gaseous WF4Cl, name: chlorotetrafluorotungsten by binary-encounter-Bethe (BEB) theory on Hartree-Fock orbitals with an ωB97M-V threshold (remark: not checked against measurements; Hartree-Fock's electronic state may differ from DFT's) -> total electron impact ionisation cross-section at 70 eV 9.15 Å², total electron impact ionisation cross-section at 100 eV 9.71 Å², total electron impact ionisation cross-section at 200 eV 8.76 Å², total electron impact ionisation cross-section at 500 eV 5.71 Å², total electron impact ionisation cross-section at 1000 eV 3.62 Å²